Computed values

Q: What does HSE give for Hf2SnN MAX phase (P63/mmc) (remark: without LO-TO splitting)?
A: The highest optical phonon frequency at Γ is 535 1/cm.

Q: What does r²SCAN give for Mg3BN3 (P4/mmm) (under an applied pressure of 15 GPa) (remark: without LO-TO splitting)?
A: The highest optical phonon frequency at Γ is 1855 1/cm.

Task: estimate the r2SCAN+D4 result for BaP2O6 (P-31m) (with the lattice vectors of RaP2O6).
Answer: minimum optical phonon frequency ω_min at the Γ point (imaginary modes negative) 90.42 1/cm, orientationally averaged electronic relative permittivity εr,∞ 3.070, n∞ (orientational average) 1.752 and birefringence (ne − no) 0.017
Experimentally, unstrained BaP2O6 (amorphous) has a refractive index of 1.5899 (at 546.1 nm).

Q: What does HSE give for ScPd4InGa2 (P4/mmm)?
A: The enthalpy of formation is -0.9 eV atom⁻¹.

Task: estimate the r2SCAN+SOC result for CuSbSe (Pnma) (remark: doubtful: it includes the strain energy of another functional's geometry).
Answer: enthalpy of formation -0.2 eV atom⁻¹

Q: What does r²SCAN give for KRhS2 (P-3m1) (remark: without LO-TO splitting)?
A: The highest optical phonon frequency at Γ is 327 1/cm.

Q: What does r²SCAN give for KSr2O6I (R-3) (+1.5% biaxial strain in the (11-20) plane, other dimensions held) (remark: without LO-TO splitting)?
A: The highest optical phonon frequency at Γ is 701 1/cm.

Task: estimate the GGA-PBEsol result for In3AlP4 (I-42m) (remark: doubtful).
Answer: orientationally averaged electronic relative permittivity εr,∞ 10.29 and n∞ (orientational average) 3.207